According to PBE0-D3(BJ)//ωB97X-D3(BJ), the gas-phase dissociative ionization e⁻ + SiH3F → SiH2F + H⁺ + 2 e⁻ (remark: not checked against measurements) has a 0 K thermochemical limit for the reaction of 17.42 eV.